At the ωB97M-V/SMD//B3LYP-D4 level, the aqueous cleavage of the Ti-O bond of Ti(OH)2F-OTi(OH)3 (a cluster model of TiO2) by H3PO4 (3 further explicit waters, etchant at 1 mol/L, a path on which the metal first binds the new group) (remark: this method missed its lab check; includes the metal's uptake of water; the metal may hold too few waters; forms with a further bridge, which can be much lower, were left out) shows an electronic energy of the reactant complex relative to the separated reactants of -120.1 kJ/mol, an electronic energy of the first transition state relative to the separated reactants (Ti-O forms) of -102.6 kJ/mol, an electronic energy of the first intermediate relative to the separated reactants (with the bond whole and a new group other than water on the metal) of -140.6 kJ/mol, an electronic energy of the second transition state relative to the separated reactants (2 H transfers) of -99.0 kJ/mol, an electronic energy of the second intermediate relative to the separated reactants (with the bond whole and a new group other than water on the metal) of -130.7 kJ/mol and an electronic energy of the product complex relative to the separated reactants of -106.0 kJ/mol.
According to HSE06 ΔSCF on r²SCAN+rVV10 geometries, a C atom (in C8H25N4Sn; bonded to 3 H and N; 1.8 Å above the adsorbate-free surface's top heavy atom; one of 2 alike) of reacted Sn(NMe2)4 (turned into C8H25N4Sn (with H from the slab, on Hf and N)) on aminated m-HfO2(001) (3.8 μ-NH2 nm⁻², 3.8 μ-OH nm⁻²) (coverage 0.95 per nm²) (remark: its lab check passed, but had no case like this; the surface is metastable, as it has a lower form; other products may be lower) has a core-level C 1s binding energy (from the vacuum level of the adsorbate-free surface, calibrated to one measured line) of 290.48 eV.
At the r²SCAN ΔSCF on r²SCAN+rVV10 geometries level, a C atom (bonded to H and 2 C, and to Ru of the surface; one of 4 alike) of intact adsorbed phenol on clean RuAl(110) surface (coverage 1.00 per nm²) (remark: its lab check passed, but had no case like this) shows a core-level C 1s binding energy (from the Fermi level, calibrated to one measured line) of 284.24 eV.
At the PBEsol on HSE06 geometries level, a defect pair of a lithium atom occupying a gallium lattice site and an arsenic atom occupying a nitrogen lattice site (Li(Ga)–As(N)) in GaN (charge +1, spin 1/2, about C1 symmetry, nucleus: Ga with 4 N at 1.93 to 1.97 Å and 1 Li at 2.58 Å, 4.12 Å from the atom with the most spin) (remark: a lower, rearranged state exists) shows a quadrupole coupling eQVzz/h of ⁶⁹Ga of 7.69 MHz and a net spin on the atom (in its Voronoi cell) of 0.004 electrons.
At the transition-state theory on r²SCAN+rVV10 level, the reaction O-H* + SiH3(NiPr2) → O-SiH2(NiPr2)* + H2 (first ligand exchange) on OH-functionalized amorphous SiO2 (4.1 groups/nm²) (1.45 nm² cell) (remark: this method missed its lab check on barriers; one patch of a glass that a learned potential made) shows a log10 of the rate constant of crossing the barrier in s⁻¹ (from the adsorbed state, 100 °C) of -8.6, a log10 of the rate constant of crossing the barrier in s⁻¹ (from the adsorbed state, 200 °C) of -4.1, a log10 of the rate constant of crossing the barrier in s⁻¹ (from the adsorbed state, 300 °C) of -1.2 and a log10 of the rate constant of crossing the barrier in s⁻¹ (from the adsorbed state, 400 °C) of 0.8.
According to r²SCAN-D4//ωB97X-D3(BJ), the homogeneous gas-phase protolytic reaction between BBr3 and CH3SH producing BBr2SCH3 and HBr (remark: the same calculation in ωB97M-V missed its lab check on activation energies) has an activation enthalpy at 298 K (from separated reactants, singlet path) of 23.2 kJ/mol.
According to rev-vdW-DF2, an ordered monolayer of the alcohol C4H10O (R-OH → RO* + H*, R = butyl, H* on a surface anion) on bare tetragonal SrTiO3(001), SrO-ended (3.3 molecules per nm², 1 per cell) (remark: this kind of calculation missed its lab check; such tilts were far too large) has a tilt of the tails from the surface normal of 83 degrees.
According to PBEsol, the band of the umbrella of CH3 bonded to C (2 modes per cell) at the reacting site after the step ZnEt* → Zn* + Et* (earlier: ZnEt2 dissociates at its bond to Et) on pristine Ru(0001) (1.0 nm² cell) (remark: such values missed their lab check in r2SCAN+rVV10; the product may have lower forms) has a harmonic wavenumber (intensity-weighted mean) of 1313 cm-1.
At the r²SCAN on HSE06 geometries level, N on O's site next to a vacancy of O in rutile GeO2 in P42/mnm (charge 0, spin 1/2, about C2v symmetry, nucleus: N with 3 Ge at 1.80 to 1.88 Å, part of the defect, 4.37 Å from the atom with the most spin) (remark: this charge is never the stable one) shows a quadrupole coupling eQVzz/h of ¹⁴N of -5.39 MHz and a net spin on the atom (in its Voronoi cell) of 0.076 electrons.
According to ωB97M-V/C-PCM//B3LYP-D4, the aqueous oxidation of the Si-Si bond of SiH3-SiH3 (a cluster model of silicon) by H2O2 with HCl (3 further explicit waters, etchant at 1 mol/L, its parts already together, multistep oxidation) (remark: this method missed its lab check; in ωB97M-V/SMD it lies below a neighboring minimum, so is no barrier from that side) has a Gibbs energy of the second transition state relative to the separated reactants (Si-O forms, Si-Si breaks and O-O breaks, 25 °C) of 139.0 kJ/mol.
At the r2SCAN level, Mg at the Σ3 (111)[1-10] symmetric tilt grain boundary in bcc W (one solute atom per 0.70 nm²) (remark: only its sign was checked against measurements) shows a Rice-Wang change in the work of separation per solute atom (negative if embrittling) (solute at its most stable site on either fracture surface) of -1.58 eV and a change in the work of separation per area (solute at its most stable site on either fracture surface) of -0.36 J/m².
At the r2SCAN level, an O atom (bonded to 1 In and 3 Zn; 3.77 Å from the defect) at interstitial H (charge -1; as a hydroxyl; nearest metals Zn at 2.3 Å, Zn at 2.3 Å, Zn at 2.5 Å, Zn at 2.5 Å and In at 2.6 Å) in amorphous ternary oxide containing indium and zinc in a mole ratio of 1 to 5 (remark: such values missed their lab check; a learned potential made the glass; it may ionize in a larger cell; metals trap two of the electrons, and in HSE06 such forms are almost never as stable as charge +1) shows a quadrupole coupling C_Q of ¹⁷O of -1.14 MHz and a field-gradient asymmetry η of 0.69.
At the optB88-vdW//rev-vdW-DF2 level, the reaction CH3OH* → CH3* + OH* on Rh(211) precovered with 1.7 (MeCp) per nm² (1.78 nm² cell) (remark: the same calculation in rev-vdW-DF2 missed its lab check on clean surfaces' barriers; the layer has a lower arrangement that the search missed; a lower path, on which other bonds change too, may exist; the clean surface's cell may differ in width) shows an energy of the transition state less that on the clean surface, both relative to the gas of 0.23 eV.
At the HSE06 level, a defect pair of a vanadium atom occupying a silicon lattice site and a scandium atom occupying a silicon lattice site in 4H-SiC (4H polytype, charge -1, spin 1/2, on the quasi-cubic site of Si and the quasi-cubic site of Si, about C1 symmetry, nucleus: Si with 4 C at 1.83 to 1.90 Å, 3.15 Å from the atom with the most spin) shows a net spin on the atom (in its Voronoi cell) of 0.006 electrons, a net s spin on the atom (in its PAW sphere) of 0.003 electrons, a net p spin on the atom (in its PAW sphere) of 0.003 electrons and a net d spin on the atom (in its PAW sphere) of -0.001 electrons.
At the PBEsol ΔSCF on r²SCAN geometries level, a defect pair of tellurium at a substitutional site and gold at a substitutional site (Te(Si)–Au(Si)) in Si (charge -1, atom: Au with 3 Si at 2.34 Å and 1 Te at 2.71 Å, part of the defect) (remark: such values missed their lab check, which had only other elements; the reference defect: the ground state's spin is unsure; one k-point can split like atoms by about 0.3 eV; the frozen core may make Au's shifts too large; less sure, as charge may have moved towards the hole) shows a core-level Au 4f binding-energy shift (relative to Au on Si's site at charge -1) of -0.65 eV.
According to PBEsol, N diffusion along the coincidence interface of Cu(111) with Ta-terminated trigonal Ta2N(0001) (matched at 13:9 surface cells, rotated by 13.9°, Ta2N strained by -1.2% and -1.2%) (remark: the same calculation in r2SCAN missed its lab check; an idealized interface; some host atoms leave their sites in the lowest form; may depend on the cell's width) has an activation energy including any defect formation (along [-101]) of 1.25 eV, an activation energy including any defect formation (along [1-21]) of 1.25 eV, an activation energy in the easiest direction minus the bulk's of 0.17 eV and an activation energy in the easiest direction minus the bulk's, plus the segregation energy of -2.40 eV.
At the PBEsol on HSE06 geometries level, O on C's site next to a vacancy of C in C in Fd-3m (charge +1, spin 1/2, about Cs symmetry, nucleus: C with 4 C at 1.54 to 1.56 Å, 4.4 Å from the atom with the most spin) (remark: may be spin-contaminated) shows an isotropic ¹³C hyperfine coupling a of -6.91 MHz, an axial ¹³C hyperfine coupling b (A∥ = a + 2b) of -1.43 MHz and a net spin on the atom (in its Voronoi cell) of -0.012 electrons.
At the HSE06 level, a defect pair of interstitial hydrogen and a gallium atom occupying a hafnium lattice site (H(i)–Ga(Hf)) in ordered Hf0.5Zr0.5O2 in Pc (polar orthorhombic phase, Hf and Zr in alternate (001) planes, charge +1, spin 1/2, about C1 symmetry, nucleus: Hf with 7 O at 2.09 to 2.29 Å, 3.49 Å from the atom with the most spin) (remark: a lower, rearranged state exists; the isotropic part lacks core polarization) shows a principal ¹⁷⁷Hf hyperfine value (smallest in size) of -11.2 MHz, a principal ¹⁷⁷Hf hyperfine value (middle in size) of -11.7 MHz and a principal ¹⁷⁷Hf hyperfine value (largest in size) of -12.5 MHz.
At the LAK with a full core hole on r²SCAN geometries level, an O atom (neighbours Ga at 1.86 Å (which has 4 O), Ga at 1.88 Å (4 O), Ga at 1.92 Å (4 O)) in a-In–Ga–Zn–O with cation ratio In:Ga:Zn = 1:4:1 (defect-free, quenched sample 2, 1 eV broadening, energy scale calibrated to ZnO's measured peak) (remark: not checked against measurements; a learned potential made the glass) shows a peak cross-section of the O K-edge absorption (1st of 3 peaks) of 1.13 Mb, a peak cross-section of the O K-edge absorption (2nd of 3 peaks) of 0.97 Mb and a peak cross-section of the O K-edge absorption (3rd of 3 peaks) of 0.53 Mb.
At the r²SCAN+rVV10 level, the reaction Se-Se + H2S → Se-SH + H-Se of one molecule with one Se-Se bond in amorphous GeSe2 (at one 2.35 Å bond picked as typical, with the attacked Se bonded to 1 Se and 1 Ge, and the leaving Se to 1 Se and 1 Ge at an angle of 94° to the bond) (remark: this method missed its lab check on reaction energies; a learned potential made the glass) shows a free energy of reaction (each gas at 1 bar, 25 °C) of 0.56 eV, a free energy of reaction (each gas at 1 bar, 400 °C) of 1.12 eV and a free energy of reaction (each gas at 1 bar, 900 °C) of 1.81 eV.
At the PBEsol on HSE06 geometries level, a gallium-on-phosphorus antisite defect (Ga(P)) in GaP (charge +1, spin 3/2, about Td symmetry, nucleus: Ga with 3 P at 2.34 Å and 1 Ga at 2.54 Å, 2.54 Å from the atom with the most spin, mean of 4 alike) (remark: the ground state is unsure) shows a net spin on the atom (in its Voronoi cell) of 0.196 electrons.
According to RPBE on rescaled r²SCAN geometries, one argon atom introduced into the amorphous MoN structure (in one cell, at the most stable site, with nearby atoms N 2.65, N 2.68, N 2.74, Mo 2.77, Mo 2.84, Mo 2.85, N 2.94, Mo 2.97, N 3.00, Mo 3.23, Mo 3.25, Mo 3.32, Mo 3.33, Mo 3.43, Mo 3.46 Å away, without zero-point energy) (remark: not checked against measurements; the glass itself settled at a site, which makes this unsure; a site's energy may be too low, if the glass itself settled; a most stable site has a host atom moved to another place, and a lower one may have been missed; a learned potential made the glass) has a solution energy at the most stable site (per atom, from Ar gas) of 3.93 eV.
At the r²SCAN+rVV10 level, the polar Pca2₁ phase of ZrO2 with 12.5 cat.% Ti (clamped to the polar phase's (001) plane at 0% biaxial strain, in its own lowest orientation, one quasi-random Zr28Ti4O64 cell) (remark: not checked against measurements) shows an energy relative to the polar Pca21 film of 0.0 meV per formula unit.
At the rev-vdW-DF2 level, an ordered monolayer of the phosphonic acid C12H11O3P (R-PO(OH)2 → RPO3H* + ½ H2, R = biphenyl-4-yl) on bare Co(0001) (3.81 molecules per nm², 2 per cell) (remark: not checked against measurements; uncertain by about 0.2 μB) shows a change in the ferromagnetic slab's spin moment on coating of -0.1 μB per molecule.
At the r²SCAN+rVV10 on rev-vdW-DF2 geometries level, an ordered monolayer of the amine C8H19N (R-NH2 → RNH2*, R = octyl) on pristine (010) surface of β-Ga2O3 (1.46 molecules per nm², 1 per cell) (remark: this kind of calculation missed its lab check; such changes were mostly too negative) shows a change in work function on coating (the step in the vacuum level, with no band bending) of -1.14 eV.
According to r²SCAN on HSE06 geometries, a silicon atom occupying an aluminum lattice site (Si(Al)) in θ-Al2O3 (charge 0, spin 1/2, on the Al site with 4 O at a mean 1.77 Å, about C1 symmetry, nucleus: Si with 4 O at 1.69 to 1.75 Å, part of the defect and with the most spin) (remark: this charge is never the stable one; the isotropic part lacks core polarization) has an isotropic ²⁹Si hyperfine coupling a of -632 MHz and an axial ²⁹Si hyperfine coupling b (A∥ = a + 2b) of -35.7 MHz.
At the TASK on r²SCAN geometries level, cubic SrTiO3 (Pm-3m) containing 1.0×10²¹ cm⁻³ substitutional La on Sr sites (6.25% site fraction) (periodic array of neutral dopants, at the undoped r2SCAN lattice, no spin-orbit coupling) (remark: not checked against measurements; forms that distort the whole host were lower) shows a Fermi level above the conduction band edge (undoped host with as many electrons in rigid bands) of 0.137 eV and a density of states at the Fermi level (undoped host with as many electrons in rigid bands) of 1.5e+22 per eV per cm³.
At the r²SCAN molecular dynamics level, one impact of a neutral 25 eV N atom on rearranged form of bare β-Si3N4(0001) (incident along the normal, aimed at a point 0.1 Å from the highest Si atom, on a line that passes 0.10 Å from Si 0.6 Å below the top and 1.66 Å from N at the top, slab at 0 K) (remark: not checked against measurements; one trajectory, not a mean) shows a kinetic energy of the reflected N of 3.29 eV, a share of its energy that the reflected N keeps of 13.2 %, an exit angle of the reflected N (from the normal) of 32 degrees and a scattering angle of the reflected N (from its incident direction) of 148 degrees.
According to r²SCAN+rVV10, a loss peak (mostly the antisymmetric stretch of H bonded to Mo and Si; the higher in wavenumber of 2 such) in the infrared difference spectrum (after less before, reacting groups only, field normal to the surface, 20 cm-1 line width) of the step SiH2Cl* → SiH2* + Cl* (earlier: SiH2Cl2 dissociates at its bond to Cl) on pristine Mo(110) (1.1 nm² cell) (remark: not checked against measurements; the product may have lower forms) has an infrared intensity lost (per cell, as that of one line of the same height) of 3.9 km/mol.
At the r2SCAN level, a Zn atom (bonded to 4 O; 3.93 Å from the defect) at an O vacancy holding one H (charge +1; as H on metal; the missing O was bonded to 2 In, 1 Ga and 1 Zn; nearest metals Ga at 1.7 Å, In at 2.2 Å, In at 2.5 Å, Zn at 2.5 Å and Ga at 3.2 Å) in amorphous In-Ga-Zn oxide (In:Ga:Zn = 2:1:3) (remark: not checked against measurements; a learned potential made the glass; without the cell's charged background, about 0.2 eV higher per unit of positive charge; with the core hole its sign may differ) shows an initial-state Zn 1s binding-energy shift (relative to its element's mean in the defect-free film) of -0.17 eV and an initial-state Zn 1s binding-energy shift (relative to the same atom without the defect) of 0.22 eV.
At the transition-state theory on PBEsol with r²SCAN+rVV10's prefactor level, one adsorbed aluminum atom at a step with a triangular microfacet (B type) on the (0001) surface of zinc (remark: the same calculation in r2SCAN+rVV10 missed its lab check on barriers; the adatom is metastable, as it's lower once it enters or rearranges the surface) shows a rate per path of descending the step by a hop (25 °C) of 13000 s⁻¹, a rate per path of descending the step by a hop (100 °C) of 640000 s⁻¹, a rate per path of descending the step by a hop (250 °C) of 5.5e+07 s⁻¹ and a rate per path of descending the step by a hop (400 °C) of 6.5e+08 s⁻¹.
At the r²SCAN ΔSCF level, the nearest metal to an H on metal at an O vacancy holding one H (charge +1) in amorphous ternary oxide containing indium and zinc in a mole ratio of 1 to 1 (remark: not checked against measurements; a learned potential made the glass; without the cell's charged background, about 0.2 eV higher per unit of positive charge; some sites include a lasting rearrangement of the glass) shows a core-level In 3d binding-energy shift (relative to its element's mean in the defect-free film, mean over 7 sites where that is In) of 0.13 eV, a core-level In 3d binding-energy shift (relative to its element's mean in the defect-free film, lowest of 7 sites where that is In) of -0.12 eV, a core-level In 3d binding-energy shift (relative to its element's mean in the defect-free film, highest of 7 sites where that is In) of 0.64 eV, a core-level In 3d binding-energy shift (relative to its element's mean in the defect-free film, mean over the 4 sites where it's bonded to 4 O and 1 H) of 0.29 eV and a core-level In 3d binding-energy shift (relative to its element's mean in the defect-free film, mean over the 3 sites where it's bonded to 5 O and 1 H) of -0.08 eV.